First-principles data

PBE0-D3(BJ)//ωB97X-D3(BJ) run on H-loss channel forming SiH2(SH)⁻ in DEA to gaseous SiH3(SH) (remark: not checked against measurements) finished: thermochemical threshold at 0 K = 1.98 eV
r2SCAN-D4//ωB97X-D3(BJ) run on dissociative electron attachment to gas-phase PHCl yielding H⁻ and PCl (remark: not checked against measurements) finished: thermochemical threshold at 0 K = 2.31 eV
r2SCAN with semicore states run on amorphous In-Ga-Zn-O (In:Ga:Zn = 1:3:6), O atom (bonded to 1 In, 1 Ga and 2 Zn at 1.93 to 2.10 Å), quenched structure 2, no defects (remark: such values missed their lab check; a learned potential made the glass) finished: ¹⁷O quadrupolar coupling constant C_Q = -2.51 MHz
RPBE//rev-vdW-DF2 run on MoO2(acac)2 adsorbed on Mo(110), acac: acetylacetonate (remark: the same calculation in rev-vdW-DF2 missed its lab check on binding energies; some starts fell apart, so it may be short-lived) finished: ΔG_ads (harmonic approximation, 200 °C, 10 Pa) = -1.09 eV, ΔG_ads (harmonic approximation, 300 °C, 10 Pa) = -0.74 eV, ΔG_ads (harmonic approximation, 400 °C, 10 Pa) = -0.38 eV
PBE0-D3(BJ)//ωB97X-D3(BJ) run on I-atom loss on electron ionization of gaseous SiFClI2 (products: SiFClI⁺ + I + 2 e⁻) (remark: not checked against measurements) finished: thermochemical threshold at 0 K = 10.97 eV
optB86b-vdW on r2SCAN geometries run on moly disilicide (No. 139), Al_Mo (remark: not checked against measurements; may not be converged with the cell's size) finished: solution energy of Al relative to bulk Al and bulk Mo = 3.46 eV
r2SCAN run on amorphous In-Ga-Zn-O (In:Ga:Zn = 1:1:4), O atom (bonded to 1 Ga and 3 Zn; 3.33 Å from the defect) at an O vacancy holding one H (charge -1; as H on metal; the missing O was bonded to 4 Zn; nearest metals Zn at 1.5 Å, Zn at 1.7 Å, In at 2.1 Å, Zn at 2.7 Å and Zn at 3.3 Å) (remark: not checked against measurements; a learned potential made the glass; it may ionize in a larger cell; metals trap two of the electrons, and in HSE06 such forms are almost never as stable as charge +1; without the cell's charged background, about 0.2 eV higher per unit of positive charge; with the core hole its sign may differ) finished: ΔEB(O 1s, initial state) with respect to the pristine-film O average = -0.30 eV, initial-state ΔBE(O 1s) vs. the same atom without the defect = -0.17 eV
B2GP-PLYP-D3(BJ)//ωB97X-D3(BJ) run on gas-phase dissociative ionization e⁻ + 2-C4F6 → CF3CCCF2⁺ + F + 2 e⁻, parent molecule: hexafluoro-2-butyne (remark: this method's mean absolute error is over its lab check's limit) finished: thermochemical threshold at 0 K = 13.42 eV
binary-encounter-Bethe (BEB) theory on Hartree-Fock orbitals with an ωB97M-V threshold run on gaseous SiEt3Cl, name: chlorotriethylsilane (remark: not checked against measurements) finished: total electron ionization cross section at 10 eV = 0.0225 Å², total electron ionization cross section at 12 eV = 0.596 Å², total electron ionization cross section at 15 eV = 2.49 Å², total electron ionization cross section at 20 eV = 7.66 Å², total electron ionization cross section at 30 eV = 15.2 Å², total electron ionization cross section at 50 eV = 21.4 Å²
r2SCAN run on wurtzite-phase Al0.75Sc0.25N in which phosphorus occupies 2.08% of the anion positions, fully relaxed, single Al36Sc12PN47 SQS, single domain (remark: not checked against measurements) finished: 33 component of the piezoelectric stress tensor e = 2.13 C/m², 31 component of the piezoelectric stress tensor e = -0.66 C/m², 15 component of the piezoelectric stress tensor e = -0.23 C/m², e31,eff of a substrate-clamped thin film = -1.70 C/m²
ωB97M-V//ωB97X-D3(BJ) run on gas-phase dissociation EtNH2⁺ → CH3CHNH2 + H⁺, parent molecule: ethylamine (remark: not checked against measurements) finished: ΔE of dissociation at 0 K = 8.57 eV
HISS run on baddeleyite-type hafnium(IV) oxide, Rh_Hf, μ_tot(q = +1) = 2 μB, μ_tot(q = 0) = 1 μB (remark: the spin is unsure) finished: mass-weighted atomic displacement between the relaxed +1 and 0 charge states = 2.84 amu^½ Å, peak atomic displacement for the +1/0 charge-state pair = 0.20 Å
optB88-vdW//rev-vdW-DF2 run on reaction of adsorbed Al(N(CH3)2) with adsorbed H to form adsorbed Al and adsorbed HN(CH3)2 on the Al/Ni-terminated NiAl(110) surface (remark: the same calculation in rev-vdW-DF2 missed its lab check; the saddle is only one stage's, and another may be higher; DFT didn't follow the whole path) finished: reaction barrier referenced to the separately adsorbed reactants = 1.33 eV
DLPNO-CCSD(T)/CBS//B3LYP-D4 plus ωB97M-V/SMD solvation with no outer waters run on complexation equilibrium [SnCl2(H2O)4]²⁺ + Cl⁻ ⇌ [SnCl3(H2O)3]⁺ + H2O in water (remark: the same calculation in ωB97M-V/SMD missed its lab check; the method's mean absolute error on like measurements is 9.5 log units) finished: log K for binding at 25 °C = 19.0
r2SCAN run on ZrAl (No. 63), Zr_i (remark: not checked against measurements; its lowest form is Zr on Al's site plus Al interstitial) finished: defect formation energy (effective), E_f^eff, for the on-stoichiometry crystal at 300 °C = 3.60 eV, complex binding energy for Zr on Al's site and Al interstitial (energy released on pairing) = 0.45 eV
r2SCAN+rVV10 run on Al-doped tetragonal (P42/nmc) Hf0.5Zr0.5O2 with Al on 12.5% of cation sites and compensating vacancies on 3.12% of O sites, Hf14Zr14Al4O62 SQS supercell, one configuration, matched to the polar phase's (001) plane at 0% biaxial strain, own lowest-energy orientation (remark: the tetragonal cell is distorted, and is tetragonal only on average) finished: Al effective coordination number = 4.3, mean bond distance of Al to its bonded neighbours = 1.824 Å, Hf effective coordination number = 6.4, mean bond distance of Hf to its bonded neighbours = 2.123 Å, Zr effective coordination number = 6.7, mean bond distance of Zr to its bonded neighbours = 2.150 Å